When a Sc₂CS(112̄0) slab (P3m1) (5.6 Å film) is calculated with hybrid DFT (HSE06), the computed direct band gap is 1.689 eV.
We ran HSE03 on rutile titanium dioxide (P4₂/mnm) and found that its computed direct band gap is 3.144 eV. In experiments on it, the smallest direct gap is 3.2 eV (rutile).
When a HfWO₄(001) slab (P2₁/c) (10.2 Å film) is calculated with DFT (LDA) (remark: doubtful: the gap is so narrow that the bands may be crossed or inverted), the computed direct band gap is 0.402 eV.
When an In₃PAsSb(100) slab (Imm2) (8.7 Å film) is calculated with DFT (r2SCAN), the computed direct band gap is 0.907 eV.